Formula	Symmetry	System	Theory	Remark	Result
scandium gallium aluminum nitride (Sc$_{3}$Ga$_{2}$AlN$_{6}$)	Cm, monoclinic	+0.8% biaxial strain in the (100) plane	r2SCAN	-	hole mass (harmonic mean over directions) 0.845 m_e
Ge$_{2}$SiN$_{4}$	Pm, monoclinic	+2% uniaxial strain along [010], other dimensions held	PBE+D3(BJ)	doubtful	hole mass (harmonic mean over directions) 1.186 m_e
ordered CuIn$_{0.5}$Al$_{0.5}$O$_{2}$	P$\bar{3}$m1, trigonal	on the lattice of Cu2GaAlO4	PBE+U	doubtful	hole mass (harmonic mean over directions) 2.124 m_e
ordered Ga$_{0.25}$Al$_{0.75}$N	Cm, monoclinic	-0.5% biaxial strain in the (001) plane	PBEsol	-	hole mass (harmonic mean over directions) 0.672 m_e; energy relative to the unstrained cell 0.687 meV/atom; mean in-plane stress, positive in tension -1.944 GPa
GeHf2O6	C222	-	PBE	doubtful	hole mass (harmonic mean over directions) 2.784 m_e
CoAlO3	R-3	at 9 GPa	MS2	doubtful	hole mass (harmonic mean over directions) 3.740 m_e
magnesium zinc oxide (Mg$_{6}$ZnO$_{7}$)	R$\bar{3}$m, rhombohedral	+2% uniaxial strain along [11-20], other dimensions held	r2SCAN	-	hole mass (harmonic mean over directions) 1.692 m_e; energy relative to the unstrained cell 3.906 meV/atom; uniaxial stress, positive in tension 6.548 GPa
ordered AlP$_{0.6}$As$_{0.4}$	I$\bar{4}$m2, tetragonal	-	PBE+D3	-	hole mass (harmonic mean over directions) 0.326 m_e
TiSiO4	Cmmm	-	PBE	-	hole mass (harmonic mean over directions) 1.895 m_e; shear modulus (Hill average) 144.5 GPa; Young's modulus (Hill average) 360.0 GPa; Poisson's ratio (Hill average) 0.245; longitudinal speed of sound in a polycrystal 10.17 km/s
PF$_{4}$Br	P4/nmm, tetragonal	-	PBE	doubtful	hole mass (harmonic mean over directions) 3.334 m_e
scandium indium gallium nitride (ScInGaN$_{3}$)	Cm, monoclinic	-	LDA	doubtful	hole mass (harmonic mean over directions) 0.506 m_e
lead scandium niobium oxide (Pb$_{2}$ScNbO$_{6}$)	Amm2, orthorhombic	-	RPBE	-	hole mass (harmonic mean over directions) 0.675 m_e